With r2SCAN, we obtain for an O vacancy near the interface of amorphous HfO2 on amorphous Al2O3 (3.1 Å into the amorphous Al2O3 from interface 2, at a site bonded to 3 Al) (remark: one site in one model; a metastable level in HSE06; the same calculation in HSE06 missed its lab check) an ε(+1/0) − E_VBM, a-HfO2 of 2.89 eV.
With HSE06, we obtain for interstitial H near the interface of amorphous HfO2 on amorphous SiO2 (0.8 Å into the amorphous SiO2 from interface 1, bonded to 1 O at charge +1, bonded to 1 Hf at charge -1) (remark: one site in one model; a metastable level; includes a wider rearrangement of the stack; the H stays a proton, with its electrons on the stack's own atoms; not converged with the cell's size; this method missed its lab check) an ε(0/-1) − E_VBM, a-HfO2 of 2.46 eV, a CTL (0/-1) depth below the a-HfO2 CBM of 3.10 eV, an ε(0/-1) − E_VBM, a-SiO2 of 3.28 eV and a CTL (0/-1) depth below the a-SiO2 CBM of 4.19 eV.